Simulation summary

An O atom (bonded to 1 Ga and 2 Zn; 2.67 Å from the defect) at an O vacancy (charge 0; the missing O was bonded to 1 In and 3 Zn; nearest metals Zn at 1.8 Å, In at 1.9 Å, Zn at 2.3 Å and Zn at 2.7 Å) in low-density a-InGaZnO₄ (ρ = 5.24 g/cm³) was studied in r²SCAN (remark: such values missed their lab check; a learned potential made the glass), where its quadrupole coupling C_Q of ¹⁷O equals 5.29 MHz and its field-gradient asymmetry η equals 0.72. Within r²SCAN-D4//ωB97X-D3(BJ), the gas-phase dissociative ionization e⁻ + HfEt(NMe2)3 → HfEt(NMe2)2 + NMe2⁺ + 2 e⁻ (remark: not checked against measurements; a ground state's spin is unsure; the ion is taken intact, though it has a lower isomer) is found to have a thermochemical threshold energy at 0 K of 12.56 eV. Within r²SCAN on r²SCAN+rVV10 geometries, a surface Ru atom (bonded to 9 Ru, and to C and Al of the adsorbate; 0.1 Å above the adsorbate-free surface's top heavy atom; one of 2 alike) beside the adsorbed product of the step AlMe3 → AlMe2* + Me* on uncovered (0001) face of ruthenium (surface coverage 0.99 nm⁻²) (remark: the product may have lower forms) is found to have a Bader charge of Ru (ground state) of -0.17 e and a Bader charge of Ru (with the core hole, counting its charge) of -0.42 e. The reaction H* + H* → H2(g) (recombinative desorption) at two neighbouring rebonded atoms at a step's foot (Ge-H and Ge-H) on H-covered Si(001)-2×1 with rebonded SB steps (4.73 nm² cell) was studied in rev-vdW-DF2//r²SCAN+rVV10 (remark: r2SCAN+rVV10 missed its lab check on barriers; its electronic state is in doubt), where its reverse barrier (from the adsorbed products) equals -0.05 eV. the gas-phase ion-pair formation e⁻ + SiH3(NEt2) → SiH3⁻ + NEt2⁺ (rearranged) + e⁻ was studied in r²SCAN-D4//ωB97X-D3(BJ) (remark: not checked against measurements), where its thermochemical threshold energy at 0 K equals 7.37 eV. perovskite-phase SrZrO₃ ((110) epilayer with 0% biaxial strain, sp. gr. P1̄, pseudocubic a ≤ b) was studied in r²SCAN+rVV10 (remark: this method missed its lab check; r2SCAN+rVV10 missed a lab check of how strain shifts anatase's soft mode), where its soft-mode frequency along a equals 116 cm-1, its soft-mode frequency along b equals 146 cm-1, its soft-mode frequency along c equals 146 cm-1, its soft-mode share of the ionic permittivity along a equals 0.28, its soft-mode share of the ionic permittivity along b equals 0.14 and its soft-mode share of the ionic permittivity along c equals 0.16. Within r²SCAN+rVV10, a V atom (bonded to 4 O) of gaseous triisopropoxooxovanadium (VO(OiPr)3) (isolated molecule) is found to have a shortest bond length V-O of 1.59 Å and a longest bond length V-O of 1.77 Å. A substitutional Au dopant (Au_C) in diamond (C) (charge state -1, 2 unpaired electrons, free-carrier scattering neglected, defect concentration 1 × 10²⁰ cm⁻³) was studied in HSE06 (partly with r²SCAN force constants) + T-matrix and Boltzmann transport (remark: the same calculation in r2SCAN missed its lab check on dopants that give free carriers; leaves out scattering by the defect's spin or reorientation; rough, as its spin state depends on the k-points), where its mean phonon-defect scattering rate (4 THz) equals 100 ns⁻¹, its mean phonon-defect scattering rate (6 THz) equals 100 ns⁻¹, its mean phonon-defect scattering rate (8 THz) equals 77 ns⁻¹, its mean phonon-defect scattering rate (12 THz) equals 210 ns⁻¹, its mean phonon-defect scattering rate (16 THz) equals 170 ns⁻¹ and its mean phonon-defect scattering rate (24 THz) equals 130 ns⁻¹. Within ωB97M-V//ωB97X-D3(BJ), the gas-phase electron-impact dissociative ionization GaH(OH) + e⁻ → OH⁺ + GaH + 2e⁻ (remark: not checked against measurements) is found to have a thermochemical threshold energy at 0 K of 15.82 eV. An As substitutional on Al (As_Al) in Al1 N1 (RTA at 300 K, 1×10²⁰ cm⁻³ defects in the -2 charge state, As displaced from the lattice site on relaxation, without phonon–carrier scattering) was studied in PBEsol (partly with r²SCAN force constants) + T-matrix and Boltzmann transport (remark: the same calculation in r2SCAN missed its lab check on dopants that give free carriers; the defect's scattering is probably a little low; from a small supercell, whose images affect the defect strongly), where its phonon frequency (below which 50% of the heat is carried) equals 4.7 THz and its phonon mean free path (below which 50% of the heat is carried) equals 48 nm. The reaction O-[C3H9Si]* + AlMe3 → O-AlMe2* + [C3H9Si]Me (AlMe3 = trimethylaluminium) at a full inhibitor layer of (dimethylamino)trimethylsilane (bound by SiMe3(NMe2) + H* → SiC3H9* + C2H7N; 2.8 per nm²), less one molecule per cell, on amorphous SiO₂ with 4.1 OH per 100 Å² of surface (surface cell area 1.45 nm², p = 10 Pa) was studied in transition-state theory on HSE06-D3(BJ)//r²SCAN+rVV10 (remark: not checked against measurements; one patch of a glass that a learned potential made; the slab has a lower form; with estimated vibrations), where its log10 of the rate constant of the reaction from the adsorbed state in s⁻¹ (250 °C) equals -8.7. aqueous [In(C2H8N2)(OH)(H2O)3]²⁺ (octahedral, singlet, ligand bound by 2 amine N; ligand, in any protonation state: ethylenediamine) was studied in ωB97M-V/SMD//B3LYP-D4 with 12 explicit outer waters, where its total intrinsic atomic orbital charge on the outer waters equals 0.36 e. Within r²SCAN+rVV10, antipolar orthorhombic (Pbca) HfO2 with Ce on 12.5% of the cation sites, with the dopants filling adjacent cation planes in turn, normal to the polar phase's c axis (variable-cell relaxation to zero stress, Hf₂₈Ce₄O₆₄ supercell) (remark: not checked against measurements) is found to have an energy relative to the polar Pca21 phase of -15.5 meV per formula unit. A freestanding 1.21 nm thick membrane with (110) surface orientation, made of cubic Al1 Ni1 in Pm3̄m, no. 221 (6 atomic layers thick, top surface covered by an ordered fluorine overlayer at 8.6 atoms nm⁻²) was studied in RPBE on rescaled r²SCAN geometries (remark: this method missed its lab check on elements' work functions), where its work function (mean of the top and bottom faces) equals 4.89 eV. Within r²SCAN+rVV10, the reaction HF(g) → HF(surface, split or whole) on m-HfO₂(1̄11), initially bare, θ(HF) = 1.5 nm⁻² (periodic surface cell, 1.31 nm² in area) (remark: not checked against measurements) is found to have a mean reaction energy (from zero up to this coverage) of -2.22 eV and a mean reaction energy (from 0.8 per nm² up to this coverage) of -2.20 eV. substitutional N on the O site in amorphous Ga-Zn-O (Ga:Zn = 2:1) (O site, originally CN = 3 with r(O–Ga) = 1.81, 1.88 Å and r(O–Zn) = 1.99 Å, EC − EF = 0, w.r.t. ½N₂ and ½O₂) was studied in HISS (remark: a learned potential made the glass; not checked against measurements, and a related check on crystals missed; a single hole may be bound too weakly; one site in one model), where its formation energy (charge 0) equals 4.59 eV.